Calculated properties

Compound, Symmetry, System, measured, Theory, Remark, Result
radium gallium hydride (RaGa2H6), "R3m, no. 160", -, -, DFT (r2SCAN), -, volume per atom 18 Å³ per atom
iridium aluminum fluoride (IrAlF6), "R-3, no. 148", -, -, vdW-DF2, without LO-TO splitting, highest phonon wavenumber at q = 0 (without LO–TO splitting) 589 1/cm
MoMnFeAl, P4mm, +3.6% biaxial strain in the (100) plane, -, MS1, -, calculated VBM–CBM gap 0.0 eV
ZnCN2, "R-3m, no. 166", "under biaxial strain of -2.4% in the (11-20) plane, other dimensions fixed", -, hybrid DFT (HSE06), -, calculated minimum direct band gap 4.860 eV
silver mercury indium selenide (AgHg2InSe4), "I-42m, no. 121", -, -, hybrid DFT (HSE06), -, formation energy -0.4 eV per atom
Zn7SeTe6, "R3m, no. 160", -, -, DFT (r2SCAN), -, volume per atom 28 Å³ per atom
intermetallic WCo3Al2, "P4/mmm, no. 123", -, -, AM05, -, DOS within ~0.2 eV of EF 0.471 states/eV per atom
scandium zirconium nitride (ScZrN), "P3m1, no. 156", -, -, DFT (PBEsol), -, "second-order elastic constant C13 62.16 GPa; second-order elastic constant C33 222.2 GPa; second-order elastic constant C44 10.04 GPa; intraband plasma frequency ωp (isotropic average) 2.829 eV; in-plane Drude plasma frequency 3.105 eV; bare c-axis plasma frequency ωp,c 2.173 eV"
intermetallic TaAl, "P21/m, no. 11", -, -, DFT (r2SCAN), -, bulk modulus B 165 GPa
intermetallic BaAg4La, "F-43m, no. 216", -, -, PET-OMat-S (machine-learned potential), -, longitudinal acoustic velocity (polycrystalline average) 2.613 km s⁻¹; transverse wave speed cT in a polycrystalline solid 0.888 km s⁻¹; ΘD (elastic) 102.4 K
potassium cadmium bismuth chloride (KCdBiCl6), "P312, no. 149", -, -, DFT (PBEsol), -, lowest optical phonon frequency at Γ (imaginary shown as negative) 33.96 1/cm; ⟨ε∞⟩ 3.196; isotropically averaged refractive index n(λ → ∞) 1.788; double refraction (ne − no) -0.171
KRbNa2Cd2Te4, C222, -, -, DFT (r2SCAN), -, average distance between K and its 8 nearest neighbours 3.948 angstrom
InGaPSb, "Pmm2, no. 25", -, -, hybrid DFT (HSE06), without LO-TO splitting, highest phonon wavenumber at q = 0 (without LO–TO splitting) 323 1/cm
Na5AuO2Te, "P4/mmm, no. 123", -, -, DFT (PBEsol), -, lowest optical phonon frequency at Γ (imaginary shown as negative) 72.17 1/cm; ⟨ε∞⟩ 3.888; average lattice thermal conductivity at 300 K 2.362 W m⁻¹ K⁻¹; phonon thermal conductivity perpendicular to the c-axis at 300 K 2.349 W m⁻¹ K⁻¹; lattice thermal conductivity in the c direction at 300 K 2.386 W m⁻¹ K⁻¹; Tr(κL)/3 at 300 K with zero isotopic mass variance 2.368 W m⁻¹ K⁻¹
Ca2InPN4, Pmn21, -, -, r2SCAN+D4, -, calculated VBM–CBM gap 1.3 eV
Al3InO4Cl4, "Fmm2, no. 42", -, -, rVV10, -, volume per atom 16 Å³ per atom
Ba3Cr2S6, I4/mmm, -, -, PET-OMat-S (machine-learned potential), -, volume per atom 26 Å³ per atom
C2F4, "P21/c, no. 14", at 1 GPa, -, rVV10, without LO-TO splitting, highest phonon wavenumber at q = 0 (without LO–TO splitting) 1836 1/cm
rock-salt NbC, Fm-3m, +0.75% uniaxial strain along [111], "unstrained NbC (NaCl type, Fm-3m): band gap = 0 eV (a metal, no gap)", hybrid DFT (HSE06), -, calculated VBM–CBM gap 0.0 eV
intermetallic LiY2Ag, "P4/mmm, no. 123", -, -, PET-MAD-S 1.6 (machine-learned potential), -, lowest optical phonon frequency at Γ (imaginary shown as negative) 78.43 1/cm
PbGeAs2, "I-42d, no. 122", lattice parameters set to CdGeAs2 values, -, DFT (r2SCAN), -, lowest optical phonon frequency at Γ (imaginary shown as negative) -71.25 1/cm
sodium thallium niobium oxide (Na2TlNbO4), "I-42m, no. 121", -, -, DFT (r2SCAN), -, volume per atom 17 Å³ per atom
indium gallium aluminum nitride (InGaAlN3), "P3m1, no. 156", +2% axial strain in the [0001] direction, -, r2SCANh, -, calculated VBM–CBM gap 1.7 eV
zirconium selenide (ZrSe), "P-6m2, no. 187", lattice parameters set to ZrTe values, -, PET-MAD-S 1.6 (machine-learned potential), without LO-TO splitting, highest phonon wavenumber at q = 0 (without LO–TO splitting) 178 1/cm